Computed values

[r2SCAN] interstitial O2 molecule in 1:2:1 amorphous In-Ga-Zn oxide (ratio In:Ga:Zn), charge -2, as a peroxide ion, with O bonded to Zn at 2.01 Å, Zn at 2.07 Å, and O bonded to Ga at 1.91 Å, Zn at 2.13 Å (remark: a learned potential made the glass): O-O bond length = 1.482 Å, highest harmonic wavenumber of the defect's atoms, with the host held = 890 cm-1, mean Bader charge of that O = -0.72 e
[r2SCAN] an interstitial O2 molecule in amorphous In-Ga-Zn oxide (In:Ga:Zn = 2:1:2), charge -2, as a peroxide ion, with O bonded to Zn at 2.03 Å, Zn at 2.26 Å, and O bonded to Zn at 1.97 Å, Zn at 2.05 Å, In at 2.48 Å (remark: a learned potential made the glass): O-O bond length = 1.469 Å, highest harmonic wavenumber of the defect's atoms, with the host held = 898 cm-1, mean Bader charge of that O = -0.72 e
[r2SCAN] peroxide-type STH defect (q = +2) in a-InGaZnO4 (low density, 5.24 g cm⁻³), charge +2, as a peroxide ion, with O bonded to Ga at 1.92 Å, In at 2.14 Å, and O bonded to In at 2.11 Å (remark: a learned potential made the glass; the holes would rather be in the valence band): O-O bond length = 1.492 Å, highest harmonic wavenumber of the defect's atoms, with the host held = 861 cm-1, mean Bader charge of that O = -0.68 e
[r2SCAN] peroxy linkage formed by self-trapped holes (charge state +2) in an amorphous oxide of In and Ga in the atomic ratio 1:5, charge +2, as a peroxide ion, with O bonded to Ga at 1.89 Å, Ga at 1.99 Å, and O bonded to Ga at 2.07 Å, Ga at 2.19 Å, In at 2.29 Å (remark: a learned potential made the glass): O-O bond length = 1.476 Å, highest harmonic wavenumber of the defect's atoms, with the host held = 875 cm-1, mean Bader charge of that O = -0.70 e
[r2SCAN] an interstitial O2 molecule in amorphous In-Ga-Zn oxide (In:Ga:Zn = 4:1:1), charge -1, as a superoxide ion, with O bonded to Zn at 2.11 Å, and O bonded to Ga at 1.99 Å, In at 2.47 Å (remark: a learned potential made the glass): O-O bond length = 1.329 Å, highest harmonic wavenumber of the defect's atoms, with the host held = 1121 cm-1, mean Bader charge of that O = -0.43 e
[r2SCAN] O2 interstitial in amorphous Ga-Zn oxide with a cation ratio of Ga:Zn = 1:5, charge -2, as a peroxide ion, with O bonded to Zn at 1.99 Å, Ga at 2.01 Å, Zn at 2.43 Å, and O bonded to Ga at 1.90 Å, Ga at 2.03 Å (remark: a learned potential made the glass): O-O bond length = 1.458 Å, highest harmonic wavenumber of the defect's atoms, with the host held = 906 cm-1, mean Bader charge of that O = -0.72 e
[r2SCAN] O at an interstitial site in amorphous In-Ga-Zn oxide (In:Ga:Zn = 1:3:2 at. ratio), charge 0, as a peroxide ion, with O bonded to Zn at 1.98 Å, Zn at 2.07 Å, and O bonded to Ga at 1.85 Å, Ga at 2.13 Å (remark: a learned potential made the glass): O-O bond length = 1.492 Å, highest harmonic wavenumber of the defect's atoms, with the host held = 870 cm-1, mean Bader charge of that O = -0.71 e
[r2SCAN] interstitial O in amorphous In-Ga-Zn oxide (In:Ga:Zn = 3:2:1), charge 0, as a peroxide ion, with O bonded to Ga at 1.94 Å, Ga at 2.00 Å, and O bonded to Zn at 1.97 Å, Zn at 2.35 Å (remark: a learned potential made the glass): O-O bond length = 1.502 Å, highest harmonic wavenumber of the defect's atoms, with the host held = 832 cm-1, mean Bader charge of that O = -0.72 e
[r2SCAN] O2 interstitial in amorphous In-Ga oxide with a cation ratio of In:Ga = 3:1, charge -1, as a superoxide ion, with O bonded to In at 2.24 Å, In at 2.35 Å, and O bonded to In at 2.31 Å (remark: a learned potential made the glass): O-O bond length = 1.317 Å, highest harmonic wavenumber of the defect's atoms, with the host held = 1195 cm-1, mean Bader charge of that O = -0.39 e
[r2SCAN] an interstitial O2 molecule in amorphous In-Ga oxide (In:Ga = 1:2), charge 0, as a triplet O2 molecule, with O bonded to In at 2.61 Å, and O bonded to no metal (remark: a learned potential made the glass): O-O bond length = 1.208 Å, highest harmonic wavenumber of the defect's atoms, with the host held = 1551 cm-1, mean Bader charge of that O = -0.05 e
[r2SCAN] O interstitial in an amorphous In-Ga mixed oxide (In:Ga = 2:1 by moles of metal), charge 0, as a peroxide ion, with O bonded to In at 2.26 Å, In at 2.35 Å, and O bonded to Ga at 1.93 Å, In at 2.21 Å, In at 2.40 Å (remark: a learned potential made the glass): O-O bond length = 1.488 Å, highest harmonic wavenumber of the defect's atoms, with the host held = 837 cm-1, mean Bader charge of that O = -0.73 e
[r2SCAN] O at an interstitial site in amorphous In-Ga-Zn oxide (In:Ga:Zn = 4:2:3 at. ratio), charge 0, as a peroxide ion, with O bonded to Ga at 1.96 Å, In at 2.19 Å, and O bonded to In at 2.09 Å, Zn at 2.19 Å, In at 2.64 Å (remark: a learned potential made the glass): O-O bond length = 1.498 Å, highest harmonic wavenumber of the defect's atoms, with the host held = 840 cm-1, mean Bader charge of that O = -0.72 e